Within PBEsol, In substituting for Sc in ScS in P63/mmc (1 in 16) is found to have an electronic DOS in a window of about ±0.4 eV centered on the Fermi energy of 0.414 states/eV per atom.